DFT results

When tetragonal Ta5Si3 is calculated with LDA, the density of states within about 0.4 eV of the Fermi level is 0.382 states/eV per atom. When monoclinic intermetallic Pd2Cu3Ag2 [No. 8] is calculated with EAM (force field), the transverse speed of sound in a polycrystal is 1.822 km/s and the elastic Debye temperature is 252.1 K. When orthorhombic ordered Hg0.6Zn0.4Te [No. 44] is calculated with HSE06, the volume is 32.6 Å³ per atom. We ran HSE06 on Nb substituting for U in UB2 [P6/mmm] (1 in 12) and found that its substitution energy is 0.36 eV. We ran r2SCAN on the (110) surface of Zr8N3O2 [C2/m] (11.0 Å film) and found that its work function is 3.02 eV. We ran HSEsol+SOC on the (010) surface of PbSn5Se6 [C2/m] (12.7 Å film) and found that its electron affinity is 4.01 eV. When neutral interstitial H in NiAs-type AlP [No. 194] (48-atom simulation cell, P-rich chemical potentials) is calculated with r2SCAN, the defect formation energy is 0.91 eV. We ran LDA on a 2D sheet of monoclinic Au2SbF8 [No. 12] (1L) and found that its density of states within about 0.2 eV of the Fermi level is 0.066 states/eV per atom. We ran optPBE-vdW on Li on the Fe site (15-fold site) in xifengite (Fe5Si3) (1/20 substitution) and found that its density of states within about 0.4 eV of the Fermi level is 0.916 states/eV per atom, its spin polarisation near the Fermi level is -27.39 %, its net spin moment of the cell is 24.88 μB and its largest spin moment on one atom is 1.693 μB. When In on the Mo site (site 2 of 2) in hexagonal TaMo3Se6Te2 [No. 187] (with 11.1% indium) is calculated with HSE06, the density of states within about 0.4 eV of the Fermi level is 0.316 states/eV per atom. We ran WC on monoclinic Sc6P2As3Sb [No. 12] (remark: doubtful: it includes the strain energy of another functional's geometry) and found that its energy of formation is -1.40 eV per atom. We ran EV93 on S on the Br site in trigonal Ba2H3Br [No. 164] (1/9 substitution) (remark: doubtful: the k-mesh, or the interpolation on it, may be too coarse) and found that its net spin moment of the cell is 0.490 μB and its largest spin moment on one atom is 0.024 μB. We ran r2SCAN on a (100) film of Ba3Al2GeSi (about 11 Å thick (on the ordered crystal's own axes), with Cd for the outermost Al) and found that its work function is 2.88 eV. When O on the N site in cubic magnesium gold nitride (Mg3AuN) [No. 221] (1/8 substitution) is calculated with HSE06, the density of states within about 0.4 eV of the Fermi level is 0.265 states/eV per atom. We ran AM05 on the (11-20) surface of CoNiCu3 [R3m] (3.7 Å film) and found that its density of states within about 0.2 eV of the Fermi level is 1.039 states/eV per atom, its spin polarisation near the Fermi level is -61.07 % and its largest spin moment on one atom is 1.956 μB. We ran MS1 on Ta4SbS7 [C2/m] (close pair) and found that its density of states within about 0.4 eV of the Fermi level is 0.539 states/eV per atom. When a (100) slab of orthorhombic francium copper oxide (FrCuO) [No. 63] (t_film = 6.1 Å) is calculated with HISS+SOC, the electron affinity is 1.03 eV. We ran r²SCAN+SOC on neutral antisite In on the Te sublattice in tetragonal palladium indium bismuth telluride (Pd7InBi2Te2) [No. 139] (24-atom simulation cell) and found that its density of states within about 0.4 eV of the Fermi level is 0.382 states/eV per atom. When monoclinic ordered K0.5Na0.5LiTiCrSe4 [No. 12] is calculated with r2SCAN, the energy of formation is -1.22 eV per atom. We ran mBEEF on F on the O site in cubic lanthanum oxide (La4O) [No. 221] (with 25% fluorine) and found that its density of states within about 0.4 eV of the Fermi level is 1.084 states/eV per atom. We ran rev-vdW-DF2 on a (101) slab of tetragonal intermetallic Ag9Cu [No. 83] (t_film = 13.5 Å) and found that its work function is 4.44 eV. When a neutral O vacancy (site 3 of 7) in Gd2CuS2Te2O14 [P-1] (42-atom cell, from the pure elements) is calculated with PBEsol, the defect formation energy is 3.04 eV. We ran r2SCAN on monoclinic scandium gallium nitride (Sc5Ga2N7) [No. 12] and found that its mean electron mass is 0.41 electron masses. We ran v2-sregTM on rhombohedral titanium chromium nitride (Ti3CrN4) [No. 166] and found that its density of states within about 0.2 eV of the Fermi level is 0.336 states/eV per atom, its spin polarisation near the Fermi level is -17.03 % and its largest spin moment on one atom is 2.278 μB. We ran r2SCAN on triclinic barium ruthenium oxide (Ba2Ru7O18) [No. 2] and found that its energy of formation is -1.48 eV per atom. When a neutral Ag vacancy (next to 2 O) in monoclinic Ag2In2SO3 [No. 6] (32-atom supercell, referenced to the pure elements) is calculated with BEEF-vdW (remark: doubtful: it includes the strain energy of another functional's geometry), the defect formation energy is 0.26 eV. When tetragonal intermetallic TaPdZn2 [No. 123] is calculated with AM05, the density of states within about 0.4 eV of the Fermi level is 0.441 states/eV per atom. When a (100) slab of tetragonal rubidium manganese bromide (Rb3Mn2Br7) [No. 139] (t_film = 7.9 Å) is calculated with HSE06 (remark: not the ground state), the computed band gap is 3.20 eV. We ran PBEsol on monoclinic barium zirconium oxide (Ba2Zr3O8) [No. 12] and found that its volume is 16.3 Å³ per atom. We ran BLYP on hexagonal intermetallic BaPd2Al9 [No. 191] and found that its density of states within about 0.4 eV of the Fermi level is 0.357 states/eV per atom. We ran MACE-MPA-0 (machine-learned potential) on Ir substituting for Co in B2 CoFe [Pm-3m] (1 in 16) and found that its substitution energy is 0.32 eV. When Zr on the Ti site in tetragonal intermetallic TiAuAl2 [No. 123] (with 8.33% zirconium) is calculated with r2SCAN, the density of states within about 0.4 eV of the Fermi level is 0.446 states/eV per atom.